First-principles data

Compound & Space group & Functional & V/N [Å3/atom] \\
\hline
In$_2$AsSe & P$\bar{3}$m1, No. 164 & HSE06+D3 & 28 \\
ReRuOsB$_6$ & Pmn2$_1$, No. 31 & r2SCAN meta-GGA & 9 \\
MgBeNF & R$\bar{3}$m, No. 166 & rev-vdW-DF2 & 9 \\
Li$_3$Hg$_5$Bi & P$\bar{6}$2m, No. 189 & DFT (PBEsol) & 21 \\
ScTa$_3$O$_6$ & P6$_3$22, No. 182 & HSE06 hybrid DFT & 12 \\
antifluorite dimagnesium germanide & - & r2SCAN meta-GGA & 22 \\
Na2PdTeSe & Imm2 & vdW-DF-cx & 25 \\
KSn2SbSe6 & P-31m & r2SCAN meta-GGA & 32 \\
LuVSe$_2$ & R$\bar{3}$m, No. 166 & r2SCAN meta-GGA & 20 \\
W$_2$Re$_4$B$_3$ & Ima2, No. 46 & r2SCAN+rVV10 & 12 \\
Ca$_2$FeOsO$_6$ & P2$_1$, No. 4 & r2SCAN+U & 11 \\
Pb$_7$Sb$_2$F$_{20}$ & P2$_1$/m, No. 11 & r2SCAN+rVV10 & 16 \\